Computed values

We ran DFT-PBE on MnCoP (Pnma) (-1.5% biaxial strain in the (001) plane) and found that its longest P bond length in the first coordination shell is 2.498 Å and its strain perpendicular to the (001) plane is 1.081 %.
We ran DFT-PBE on In2Ga2SbP3 (Cmm2, #35) and found that its longest P bond length in the first coordination shell is 2.608 Å.
We ran DFT (LDA) on Ga3Al2P5 (Cm) (-2% uniaxial strain along [100]) and found that its longest P bond length in the first coordination shell is 2.346 Å and its mean lateral strain ε_lat is 0.444 %.
We ran DFT-PBE on Al2PAs (Cm, #8) (under biaxial strain of -1.6% in the (001) plane) and found that its longest P bond length in the first coordination shell is 2.402 Å and its strain perpendicular to the (001) plane is 0.837 %.
When AlGa2P3O12 (C2, #5) (uniaxially strained by +3% along [010]) is calculated with DFT-PBE, the longest P bond length in the first coordination shell is 1.549 Å and the mean lateral strain ε_lat is -0.560 %.
We ran DFT-PBEsol on GaAl5N3P3 (Cm) (-0.5% biaxial strain in the (001) plane) and found that its longest P bond length in the first coordination shell is 2.451 Å and its strain perpendicular to the (001) plane is 0.412 %.
We ran DFT-r2SCAN on Ga3PAs2 (Cc, #9) (under biaxial strain of +2.25% in the (010) plane) and found that its longest P bond length in the first coordination shell is 2.422 Å and its strain perpendicular to the (010) plane is -1.023 %.
We ran DFT-PBE on murashkoite (FeP) (under biaxial strain of -1% in the (010) plane) and found that its longest P bond length in the first coordination shell is 2.597 Å and its strain perpendicular to the (010) plane is 0.937 %.
We ran DFT-PBEsol on TaNb3P4 (C2, #5) (uniaxially strained by +1% along [100]) and found that its longest P bond length in the first coordination shell is 2.543 Å and its mean lateral strain ε_lat is -0.240 %.
We ran PBE+D3(BJ) on GaB5N4P2 (Amm2, #38) (under 3 GPa pressure) and found that its longest P bond length in the first coordination shell is 1.792 Å and its volume change is -6.946 %.
When TaNbAsP (Cm, #8) (uniaxially strained by +1.2% along [010]) is calculated with DFT-r2SCAN, the longest P bond length in the first coordination shell is 2.568 Å and the mean lateral strain ε_lat is -0.447 %.
We ran DFT-PBEsol on olivine LiFePO4 (under biaxial strain of -3% in the (001) plane) (remark: not the ground state) and found that its longest P bond length in the first coordination shell is 1.565 Å and its strain perpendicular to the (001) plane is 2.143 %.
We ran DFT-PBEsol on GaAlAsP (Pmm2, #25) (under 4.5 GPa pressure) and found that its longest P bond length in the first coordination shell is 2.340 Å and its volume change is -5.017 %.
We ran DFT-PBE on Sr2Zr2P3Cl3 (Amm2, #38) (under 0.5 GPa pressure) and found that its longest P bond length in the first coordination shell is 2.565 Å and its volume change is -1.954 %.
We ran DFT-PBEsol on WP2 (C2/m) (-3% uniaxial strain along [010]) and found that its longest P bond length in the first coordination shell is 2.799 Å and its mean lateral strain ε_lat is 0.587 %.
When Au4PbGeP4 (Amm2, #38) is calculated with DFT-PBE, the longest P bond length in the first coordination shell is 2.366 Å.
We ran DFT-PBEsol on MoFeP (Pnma) (+1.5% uniaxial strain along [001]) and found that its longest P bond length in the first coordination shell is 2.573 Å and its mean lateral strain ε_lat is -0.415 %.
When BiP6 (C2/m, #12) (uniaxially strained by +1.5% along [001]) is calculated with DFT-PBEsol, the longest P bond length in the first coordination shell is 2.909 Å and the mean lateral strain ε_lat is -0.241 %.
We ran DFT-PBE on Na4AuCuP2 (C2/m, #12) (under biaxial strain of +3% in the (100) plane) and found that its longest P bond length in the first coordination shell is 2.409 Å and its strain perpendicular to the (100) plane is -1.913 %.
When TaNb3As2P2 (Cm, #8) (under biaxial strain of -0.5% in the (001) plane) is calculated with DFT-PBEsol, the longest P bond length in the first coordination shell is 2.529 Å and the strain perpendicular to the (001) plane is 0.464 %.
We ran DFT-PBE on TaWMoP3 (Cm) (-1% biaxial strain in the (100) plane) and found that its longest P bond length in the first coordination shell is 2.509 Å and its strain perpendicular to the (100) plane is 0.585 %.
When ZrMoP2 (Imm2) is calculated with DFT-PBEsol, the longest P bond length in the first coordination shell is 2.616 Å.
We ran DFT-PBE on CsCrP2Se7 (C2) (+0.5% uniaxial strain along [100]) and found that its longest P bond length in the first coordination shell is 2.331 Å and its mean lateral strain ε_lat is -0.152 %.
We ran DFT-PBEsol on In4GaAlP6 (Cm, #8) (uniaxially strained by -1.5% along [100]) and found that its longest P bond length in the first coordination shell is 2.530 Å and its mean lateral strain ε_lat is 0.517 %.
We ran DFT-PBE on Ga5AlP6 (Cm, #8) (uniaxially strained by -2% along [010]) and found that its longest P bond length in the first coordination shell is 2.385 Å and its mean lateral strain ε_lat is 0.436 %.
We ran DFT-PBEsol on GaAl2P2As (Imm2, #44) and found that its longest P bond length in the first coordination shell is 2.377 Å.
When InGa4P5 (Imm2, #44) is calculated with DFT-PBE, the longest P bond length in the first coordination shell is 2.559 Å.
When Cu3CoNi2P3 (Amm2, #38) is calculated with DFT-PBE, the longest P bond length in the first coordination shell is 2.537 Å.
We ran DFT-PBE on Ta2N2PCl (Pc) (-2% biaxial strain in the (010) plane) and found that its longest P bond length in the first coordination shell is 2.517 Å and its strain perpendicular to the (010) plane is 1.220 %.
We ran DFT-PBEsol on In5N2P3 (Imm2, #44) and found that its longest P bond length in the first coordination shell is 2.553 Å.
When Al4NPAs2 (Cm, #8) (under biaxial strain of +1.5% in the (001) plane) is calculated with DFT-r2SCAN, the longest P bond length in the first coordination shell is 2.430 Å and the strain perpendicular to the (001) plane is -1.137 %.
We ran DFT (LDA) on Nb4AsP3 (Cm, #8) (under biaxial strain of +1% in the (001) plane) and found that its longest P bond length in the first coordination shell is 2.542 Å and its strain perpendicular to the (001) plane is -0.859 %.